Calculated properties

When a (110)-oriented surface of cubic zinc oxide (ZnO) (space group F-43m) (d_slab = 6.4 Å) is calculated with PBEsol, the electron affinity (EA) is 4.70 eV. Experiment gives ZnO (P63mc) an electron affinity of 4.2 eV.
We ran r2SCAN on the (11-20) surface of TlIn2P3 (space group P3m1) (4.2 Å film) and found that its electron affinity (EA) is 3.63 eV.
We ran PBEsol+D3(BJ) on a (110)-oriented surface of cubic magnesium oxide (MgO) (space group Fm-3m) (d_slab = 13.5 Å) and found that its electron affinity (EA) is 2.62 eV. When MgO (Fm-3m) is measured, the electron affinity is 1 eV.
When a (001)-oriented surface of tetragonal lithium gallate (LiGaO2) (space group P41212) (d_slab = 6.4 Å) is calculated with HSE06@PBE, the electron affinity (EA) is 3.35 eV.